When GaAlNP (space group R3m) is calculated with MACE-MPA-0 (machine-learned potential), the elastic stiffness constant C44 is 39.64 GPa, the polycrystalline Poisson's ratio ν (Hill average) is 0.291, the Vickers hardness predicted by an empirical model is 6.469 GPa, the aggregate compressional wave velocity VP is 6.271 km s⁻¹, the aggregate shear-wave velocity VS is 3.402 km s⁻¹ and the elastic-constant Debye temperature TD is 449.5 K.
When a (100) slab of V2RhCoGe2 (space group Pmn21) (5.6 Å thin film) is calculated with vdW-DF-cx, the computed band gap Eg is 0.00 eV.